Computed values

| Formula | Symmetry | Case | Theory | Energy cost of the most favourable interchange of two atoms of different species [eV] |
|---|---|---|---|---|
| YNiCuSi₂ | I4̄m2 | - | r²SCAN | -0.13 |
| Cu2BeGeS4 | I-42m | - | r²SCAN | 0.14 |
| ScAsTe | P4/nmm | elements: metals | r2SCAN+rVV10 | 1.09 |
| Co₄Pt₅ | I4/mmm | - | r²SCAN | -0.07 |
| Cs2Ag2TiS4 | P42/mcm | - | r²SCAN | 2.10 |
| Fe₄Zn | I4/m | elements: metals | r²SCAN | -0.19 |
| Sc₂Ni₆Si | C2/m | - | r²SCAN | 0.39 |
| TaMo₂ | I4/mmm | - | r²SCAN | 0.44 |
| Co₁₂Ga₃Ge | R3̄m | - | r²SCAN | -0.12 |
| Fe₆Co | R3̄m | - | r²SCAN | -0.07 |
| triiron silicide (Fe₃Si) | Fm3̄m | - | r²SCAN | 0.88 |
| Cu2GeO3 | Cc | - | r²SCAN | 1.16 |